r2SCAN with HSE06 band edges gives crystalline NbVN2 on amorphous ZrO2, with 4.5 O/nm² at the interface (remark: a learned potential made the glass; doubtful) a p-type SBH of 3.243 eV.
r2SCAN+rVV10 predicts that Pnma LaScO3(100) on Im-3m Fe(110) (remark: an idealized interface; this method failed its lab check) has a reciprocal of the frozen-ion interface capacitance per unit area of -1.1 m²/F and an interface contribution to EOT (frozen ions) of -0.4 Å.
r2SCAN+rVV10 gives tetragonal GeO2(100) grown on cubic CaSe(100) a work of separation of 0.37 J/m², a shortest interatomic distance across the interface of 2.70 Å and a dipole-induced potential shift at the interface of 1.05 eV.
r2SCAN+rVV10 with HSE06 band edges gives γ-Bi2MoO6(100) on a cubic Si(100) substrate a valence band step from the substrate to the film of -2.01 eV and a conduction band step from the substrate to the film of -0.08 eV.
HSE06 gives interfacial N_Si in the C49-TiSi2(131)/Si(111) contact (1.3×10¹⁴ per cm²) (remark: another sort of site lies lower; a nearly equal site gives another shift; this method puts another site lower; an idealized interface; the same calculation in r2SCAN failed its lab check) an energy on the substitutional site in the interior of Si relative to the main interface site of 1.56 eV, an energy for Si-site substitution in the third atomic layer of Si with respect to the main interfacial site of 0.60 eV, an energy difference ΔE (substitutional site in the 2nd Si atomic plane minus main interfacial site) of -0.13 eV, an energy at an interstitial site in the interface with respect to the main interfacial site of -1.11 eV, an E(X_Si, interface) − E(X, main interface site) of 0.00 eV and an E(X_Si, bulk C49-TiSi2) − E(main interface site) of 1.50 eV.
r2SCAN+rVV10 predicts that Fm-3m VN(100) on Fd-3m LaNi2(110) has a work of separation of 2.52 J/m², a shortest interatomic distance across the interface of 1.84 Å and a contact potential difference Φ(film) − Φ(substrate) of 0.93 eV.
r2SCAN predicts that YAs on ZnSe(001) has an energy per unit interface area of -0.62 J/m².
r2SCAN+rVV10 with HSE06 band edges gives Ag(111) in contact with SrO(001) an n-type SBH of 2.66 eV.
r2SCAN+rVV10 gives cubic ZrMo2(111) grown on trigonal La2O3(0001) (remark: this method failed a lab check: work of separation) a work of separation of 1.84 J/m².
r2SCAN+rVV10 with HSE06 band edges predicts that a hexagonal Ti2AlC(0001) contact on tetragonal NiSi3P4(102) (remark: this method failed a lab check: a barrier's change between two metals on one substrate) has an n-type SBH of 0.33 eV and a p-type SBH of 0.58 eV.
HSE06 with r2SCAN's spin-orbit shift gives Mo0.5W0.5Te2 on PtTeSe a calculated band gap Eg of the bottom layer of 1.131 eV and a calculated band gap Eg of the top layer of 1.286 eV.
a dielectric-dependent hybrid+SOC predicts that the interface of PbZrO3 with Ba0.5Sr0.5Zr0.75Sn0.25O3 (substrate: BaSnO3(001)) (remark: this method failed a lab check: barrier for electrons) has a conduction band step from the first layer to the second layer of 1.218 eV.
r2SCAN+rVV10 with HSE06 band edges predicts that 1L-MoSSe (Se side down) contacted by Ru(10-10) (remark: this method failed a lab check: a barrier's change between two contacts, against spectra) has an n-type SBH of 0.933 eV and a p-type SBH of 1.014 eV.
HSE06 gives I-42d AgInTe2(110) on P-4m2 InGaSb2(100) [zincblende (110)] (remark: not checked against measurements) a valence band step from the substrate to the film of -0.56 eV and a conduction band step from the substrate to the film of 0.13 eV.
r2SCAN+rVV10 gives hexagonal Ta2GaC(0001) grown on rhombohedral RbNdS2(0001) a shortest interatomic distance across the interface of 3.76 Å and a dipole-induced potential shift at the interface of 2.29 eV.
r2SCAN+rVV10 gives hexagonal WSe2(0001) grown on palmierite-type Sr3V2O8(0001) a work of separation of 0.39 J/m², a shortest interatomic distance across the interface of 3.32 Å and a dipole-induced potential shift at the interface of 0.43 eV.